r²SCAN predicts that a hydrogen interstitial defect (H_i) in WNb12C13 (space group R-3, #148) has a binding energy (BE) of one additional H atom of -1.67 eV, a change in cell volume induced by one extra hydrogen atom of 4.3 Å^3 and a net cell magnetic moment change ΔM for one added H atom of 0.00 μ_B.
r²SCAN predicts that VZr2CrN4 (space group P6_3/mmc, #194) has a net spin moment of 0.1 μB per atom.
r²SCAN gives scandium tellurate (Sc2TeO6) (space group P321, #150) a formation energy from the elements of -2.7 eV per atom.
G₀W₀@r²SCAN (with r²SCAN's spin-orbit coupling added) gives ScLiTe2 (space group R-3m, #166) a calculated smallest direct gap from G0W0 with spin-orbit coupling of 2.15 eV and a calculated G₀W₀+SOC gap difference Eg(direct) − Eg(fundamental) of 0.78 eV.
r²SCAN+rVV10 gives Li2CsI3 (space group Cmcm, #63) an incompressibility of 15 GPa.
DD-r²SCANH with spin-orbit coupling predicts that Sr7ZrB6O18 (space group R-3, #148) has an energy by which the lowest direct gap exceeds the band gap with the DD-r2SCANH functional of 0.03 eV.
r²SCAN+rVV10 predicts that ZnRh3Sr3 (space group Cmcm, #63) has an average volume per atom of 23 A^3/atom.
GW (G₀W₀@r²SCAN) gives K4P2O6·4H2O (space group Cc) a calculated Eg of 7.7 eV.
GGA-PBEsol predicts that TiWO5 (space group P21) has a net spin moment of 0.0 μB per atom.
HSE predicts that Cs2C2O4 (space group Pbam) has a calculated Eg of 4.9 eV.
r²SCAN gives the (013) surface of Mn4FeCo3 (space group Immm) a work function φ of 3.8 eV.
the study of doping limits (r²SCAN+rVV10, against HSE06's band edges) predicts that InCdBr3 (space group Pnma, #62) has an n-type Fermi-level pinning position below the conduction band edge of 0.29 eV.
r²SCAN+rVV10 predicts that SnAlInZnN4 (space group Pc, #7) has an average volume per atom of 13 A^3/atom.
r²SCAN+U+rVV10 gives cuprous sulfate (Cu2SO4) (space group I4_1/amd, #141) a mass per unit volume of 5.12 g/cm^3 and a formation energy ΔEcp relative to the most competing phases of 110 meV per atom. Measurements on Cu2SO4 (Fddd) find a density of 3.605 g/cm³.
r²SCAN gives an Al4Zn2Au3Pd3(11-20) slab (space group P-3m1, #164) a work function φ of 4.8 eV.
r²SCAN+rVV10 predicts that BiSr4LiTe3 (space group P6_3/mmc, #194) has a mass per unit volume of 5.07 g/cm^3, a formation energy ΔEcp relative to the most competing phases of 9 meV per atom and a cohesive energy of the solid of 3.84 eV per atom.